1. HfNbSeSTe₂, chlorine replacing selenium in a sheet, 1-in-6 replacement: DFT (PBEsol) WF 4.8 eV
2. ruthenium nickel silicide (RuNiSi₄) [P4/mmm, no. 123], (101) facet, 6.4 Å thin film: r2SCAN meta-GGA density of electronic states g(E) within roughly 0.2 eV on either side of the Fermi level 0.418 states/eV per atom
3. NaAlSi [P4/nmm]: RPBE+D3 density of electronic states g(E) within roughly 0.2 eV on either side of the Fermi level 0.128 states/eV per atom
4. strontium lead ruthenium oxide (SrPbRu₂O₆) [I4̄2m, no. 121]: HSEsol net magnetic moment μ 0.4 μB per atom
5. ordered Hf₀.₅Ti₀.₅Si₂ [Amm2, no. 38], neutral titanium-on-silicon antisite defect (site 4 of 4), supercell size: 30 atoms, reference: pure elements: DFT (PBE) (remark: doubtful: it includes the strain energy of another functional's geometry) energy of formation 1.3 eV
6. magnesium lead oxide (MgPbO₂) [P4mm, no. 99]: r2SCAN+rVV10 V/N 17 Å^3/atom
7. intermetallic NbMo₅ [Cmmm, no. 65]: PET-OMAD-S (machine-learned potential) V/N 16 Å^3/atom
8. GaCCl [P3̄m1, no. 164]: DFT-LDA density of electronic states g(E) within roughly 0.4 eV on either side of the Fermi level 0.129 states/eV per atom
9. (112̄0)-oriented hexagonal lanthanum oxysulfide surface [P3̄m1, no. 164], 8.0 Å thin film: PBE+D3(BJ) ionization potential (IP) 4.2 eV
10. L12 MnNi₃: revPBE net magnetic moment μ 1.2 μB per atom; vs experiment: saturation moment per atom = 1.015 μB (ordered, annealed 3 weeks at 470 C, extrapolated to infinite field and 0 K, specific magnetization)
11. (112̄0)-oriented w-indium nitride surface, 3.6 Å thin film: DFT (PBE) CBM depth below vacuum 4.4 eV; vs experiment: InN (P63mc): electron affinity = 5.8 eV
12. KNaI2 [R-3m], (11-20) surface, 7.1 Å film: DFT (PBEsol) calculated bandgap 3.2 eV
13. intermetallic PtNi₇ [C2/m, no. 12]: DFT (PBEsol) density of electronic states g(E) within roughly 0.4 eV on either side of the Fermi level 1.495 states/eV per atom, spin polarisation in the vicinity of the Fermi level -60.01 %, largest local spin magnetic moment μ_spin 0.733 μ_B
14. ordered AlSb₀.₂₅As₀.₇₅ [P4̄2m, no. 111], neutral aluminum-on-arsenic antisite defect (site 2 of 2), (001)-oriented, in-plane biaxial strain of +1.5%, supercell size 64 atoms: DFT (PBE) (remark: doubtful) total spin magnetic moment of the cell 1.938 μ_B
15. ordered BiSbS₁.₅Te₁.₅ [Cm, no. 8]: SCAN (remark: doubtful: it includes the strain energy of another functional's geometry) formation energy per atom -0.2 eV atom⁻¹
16. LiNbO3-type zinc metatitanate, gold replacing zinc, 1-in-8 replacement: DFT (PBEsol) cell parameter a 5.110 Å, c lattice constant 13.78 Å, ⟨d⟩ from the doped site to its 6 NNs 2.282 Å, relative change in volume per atom 1.655 %